Simulation summary

Crystal, Case, Method, Remark, Quadrupole coupling C_Q of ¹⁷O [MHz]
low-density a-InGaZnO4 (ρ = 5.53 g/cm³), "O atom (bonded to 1 In, 1 Ga and 1 Zn; 3.56 Å from the defect) at an O vacancy holding one H (charge +1; as H on metal; the missing O was bonded to 1 Ga and 2 Zn; nearest metals Ga at 1.7 Å, Zn at 2.0 Å, Ga at 3.0 Å, Zn at 3.1 Å and Ga at 3.7 Å)", HSE06 on r2SCAN geometries, such values missed their lab check; a learned potential made the glass, 4.06